Calculations on LaYRuPd (space group F-43m, No. 216) with vdW-DF-C09 yield an electronic density of states near the Fermi level (within about 0.2 eV) of 0.602 states/eV per atom and an average Fermi velocity of 3.499 10⁵ m/s.
With r2SCAN+D3(BJ), we obtain for TiAs2S6 (space group R3, No. 146) a formation energy from the elements of -0.5 eV/atom.
Calculations on PdTl2F6 (space group Fm-3m, No. 225) (uniaxial strain ε = -1.5% along [110]) with GGA-PBEsol yield a low-frequency dielectric constant of 16.
Calculations on Mg3Te2S (space group Cc, No. 9) (-0.75% (001) biaxial strain) with PET-MAD-S 1.6 (machine-learned potential) yield an atomic volume of 29 Å^3/atom.
With HSE06+D3(BJ), we obtain for SbGaSe2Te (space group Cm) (remark: doubtful: it relaxed to a cell whose proportions differ from the given one's by over 8%) an atomic volume of 25 Å^3/atom.
With GGA-PBEsol, we obtain for TiSi2C3 (space group P3m1) an elastic constant C33 of 405.3 GPa, an elastic constant C44 of 26.07 GPa and a ν_H of 0.337.
With rev-vdW-DF2, we obtain for kesterite Cu2CdGeS4 (space group I-4) a formation energy from the elements of -0.5 eV/atom.
Calculations on Ba2CaMgZn2Se6 (space group C2/m) with MVS yield an electron effective mass of 0.43 m_0.
With HSE, we obtain for Cs2AuCdI (space group P4/nmm, No. 129) (under an applied pressure of 2 GPa) an atomic volume of 39 Å^3/atom.
Calculations on Ca2SF2 (space group P-3m1) with GGA-PBEsol yield a zero-frequency electronic refractive index (directional average) of 1.856 and a double refraction (n_e − n_o) of -0.102.
Calculations on CsLaTe2 (space group P63/mmc, No. 194) with PET-MAD-S 1.6 (machine-learned potential) yield an atomic volume of 43 Å^3/atom.
With WC, we obtain for GaAlBAs3 (space group P3m1) a lowest Γ-point phonon frequency excluding acoustic modes (imaginary reported as negative) of 56.90 cm⁻¹.
Calculations on ScAg3As2O8 (space group C2/m) (at 2 GPa) with r²SCAN yield a computed E_g^dir of 1.627 eV.
Calculations on Mo5Pt3 (space group Cmmm, No. 65) with PET-MAD-S 1.6 (machine-learned potential) yield a bulk modulus B_0 of 260 GPa.
With r2SCAN+D3(BJ)-ATM, we obtain for Nb2Ru5Ir (space group Amm2, No. 38) (keeping the V2Ru5Ir lattice) an electronic density of states near the Fermi level (within about 0.2 eV) of 1.109 states/eV per atom.
With GGA-PBEsol, we obtain for InSH (space group P-6m2, No. 187) an atomic volume of 14 Å^3/atom.
With WC, we obtain for TaV3Si2C2 (space group P3m1, No. 156) an electronic density of states near the Fermi level (within about 0.2 eV) of 0.476 states/eV per atom.
With DFT-LDA, we obtain for ordered W0.5Mo0.5S1.5Se0.5 (space group P3m1, No. 156) (uniaxial strain ε = +1.2% along [0001]) an atomic volume of 18 Å^3/atom.
With HSE, we obtain for ordered In0.8Ga0.2As0.2Sb0.8 (space group Imm2, No. 44) (under an applied pressure of 3 GPa) a computed bandgap of 0.5 eV.
Calculations on CaAl2O4 (space group P21/m, No. 11) with SevenNet-0 (machine-learned potential) yield a lowest Γ-point phonon frequency excluding acoustic modes (imaginary reported as negative) of 127.4 cm⁻¹.
With r²SCAN, we obtain for FeIn (space group Pm-3m) an electronic density of states near the Fermi level (within about 0.2 eV) of 1.042 states/eV per atom, an average Fermi velocity of 3.454 10⁵ m/s, an electron spin polarization in an energy window around E_F of -81.08 % and a maximum local spin moment of 2.719 μ_B.
Calculations on ordered InP0.8Sb0.2 (space group Imm2, No. 44) with GGA-PBEsol (remark: without LO-TO splitting) yield a highest optical phonon frequency at Γ of 327 cm⁻¹.
With MACE-MPA-0 (machine-learned potential), we obtain for Co2Zn2Ge (space group P-3m1) (-2.4% uniaxial strain along [11-20]) an energy relative to the unstrained structure of 3.343 meV/atom and a uniaxial stress (tension positive) of -3.129 GPa.
With PBEsol+SOC, we obtain for HgSnN2 (space group I-42d, No. 122) an atomic volume of 16 Å^3/atom.